Calculated properties

crystal, symmetry, case, experiment, functional, remark, surface energy [J/m2]
Ni3InAl2, #123, "(110)-oriented surface, 8.3 Å film", -, HSE06, doubtful: it includes the strain energy of another functional's geometry, 1.47
Mg2C3, #12, "(010)-oriented surface, 11.6 Å film", -, PBEsol, -, 0.78
YTiNbIr2, #119, "(100)-oriented surface, 6.5 Å film", -, HSE06, doubtful: it includes the strain energy of another functional's geometry, 2.08
V7Sn, #139, "(100)-oriented surface, 10.6 Å film", -, r²SCAN+SOC, doubtful: it includes the strain energy of another functional's geometry, 2.41
Ba3IrO6, C2/m, "(010) surface, 9.0 Å film", -, MACE-MPA-0 (machine-learned potential), "not the ground state; doubtful: the cells may differ in a second way, such as a distortion that only some of them made, so their differences needn't come from the stated change", 0.80
Pt4AgCu5, #123, "(101)-oriented surface, 10.8 Å film", -, r2SCAN, -, 1.82
InAs, P42/mnm, "(001) surface, 4.3 Å film", "InAs (F-43m): surface energy = 0.43 J/m² (single crystal, (110) face, indentation)", PBEsol, -, 0.46
scheelite-type YVO4, I41/a, "(101) surface, 9.1 Å film", -, HSE06, -, 0.93
TiMnRhGe, #216, "(110)-oriented surface, 12.6 Å film", -, BEEF-vdW, doubtful: it includes the strain energy of another functional's geometry, 1.86
NiSeS, #198, "(001)-oriented surface, 5.7 Å film", -, HISS, doubtful: it includes the strain energy of another functional's geometry, -0.58
Ir6Zn5Ge, #65, "(010)-oriented surface, 6.4 Å film", -, HSE06, doubtful: it includes the strain energy of another functional's geometry, 2.00
NbRhAl2, #123, "(110)-oriented surface, 8.3 Å film", -, r²SCAN+D3(BJ)-ATM, -, 2.28
YNbSi, #139, "(100)-oriented surface, 7.9 Å film", -, BEEF-vdW, doubtful: it includes the strain energy of another functional's geometry, 1.86
VWGeSi3, #99, "(110)-oriented surface, 9.0 Å film", -, HSE06, doubtful: it includes the strain energy of another functional's geometry, 2.35
Ru4GeSi3, #123, "(110)-oriented surface, 8.3 Å film", -, r2SCAN, -, 1.59
Rh4Pt5Zn, #123, "(110)-oriented surface, 3.9 Å film", -, PET-OMat-S (machine-learned potential), -, 1.98